First-principles data

a-InGaZnO4 at a low density of 4.75 g/cm³, Ga atom (bonded to 4 O; 3.82 Å from the defect) at interstitial H (charge -1; as H on metal; nearest metals In at 1.7 Å, In at 3.0 Å, Ga at 3.2 Å, In at 3.3 Å and Zn at 3.6 Å) by LAK on r2SCAN geometries (remark: such values missed their lab check; a learned potential made the glass; usually not the lowest form at this charge) => quadrupole interaction constant C_Q of the ⁷¹Ga nucleus 14.6 MHz
amorphous-phase Ga2O3, Ga atom (bonded to 4 O; 3.14 Å from the defect) at an O vacancy (charge 0; the missing O was bonded to 3 Ga; nearest metals Ga at 1.6 Å, Ga at 1.6 Å, Ga at 3.0 Å, Ga at 3.1 Å and Ga at 3.8 Å) by r2SCAN (remark: such values missed their lab check; a learned potential made the glass; the sign means little, as η is near 1) => quadrupole interaction constant C_Q of the ⁷¹Ga nucleus -28.6 MHz, electric field gradient asymmetry parameter 0.94
a-InGaZnO (In:Ga:Zn = 1:2:1), Ga atom (bonded to 4 O; 2.95 Å from the defect) at an O vacancy holding one H (charge -1; as H on metal; the missing O was bonded to 1 In, 1 Ga and 1 Zn; nearest metals Ga at 1.7 Å, In at 2.1 Å, Zn at 2.5 Å, Ga at 2.9 Å and Ga at 3.1 Å) by r2SCAN (remark: such values missed their lab check; a learned potential made the glass; it may ionize in a larger cell; metals trap two of the electrons, and in HSE06 such forms are almost never as stable as charge +1) => quadrupole interaction constant C_Q of the ⁷¹Ga nucleus 17.7 MHz, electric field gradient asymmetry parameter 0.55
a-Ga-Zn-O (cation ratio Ga:Zn = 1:2), Ga atom (bonded to 4 O; 2.96 Å from the defect) at an O vacancy holding one H (charge +1; as H on metal; the missing O was bonded to 2 Ga and 1 Zn; nearest metals Ga at 1.7 Å, Zn at 2.9 Å, Ga at 3.0 Å, Zn at 3.4 Å and Zn at 3.4 Å) by LAK on r2SCAN geometries (remark: such values missed their lab check; a learned potential made the glass) => quadrupole interaction constant C_Q of the ⁷¹Ga nucleus 18.9 MHz